Calculated properties

When H diffusion along the Σ5(210)[001] STGB in fcc Ag is calculated with PBEsol (remark: the same calculation in r2SCAN missed its lab check), the E_seg relative to the most stable bulk Ag site (negative = bound) is -0.16 eV.